- TS2 for the aqueous H2O2 oxidation of the Al-As bond in the Al(OH)2(H2O)-AsH2 cluster model of AlAs, 3 further explicit waters, etchant at 1 mol/L, multistep oxidation; at this point: 2 H transfers: ωB97M-V/SMD//B3LYP-D4 Al–As(leaving group) Wiberg bond index 0.81, IAO atomic charge at the Al centre 1.30 e, IAO charge q(As) of the leaving atom -0.29 e